{"compound": "F-covered Si0.5Ge0.5(100) surface (2×1, 1 F on each dimer atom)", "system": "etch step (*Ge)(*Si)(*SiF)GeF + HF(g) → (*Ge)(*Si)GeF2 + *SiHF (HF breaking the Ge-Si dimer bond), at the Ge initially bonded to F (1.75 Å), Si (2.40 Å), Si (2.47 Å) and Ge (2.44 Å), breaking its 2.47 Å bond, 1.22 nm² cell", "method": "r2SCAN+rVV10", "remark": "one random arrangement of the alloy", "Ge-F distance at the transition state (a bond that the reaction forms) [Å]": 2.09, "Si-H distance at the transition state (a bond that the reaction forms) [Å]": 2.16, "fluorine–hydrogen separation in the transition state for the bond that breaks [angstrom]": 1.00, "germanium–silicon separation in the transition state for the bond that breaks [angstrom]": 3.18, "ν_imag(TS) (lower bound) [cm^-1]": 207}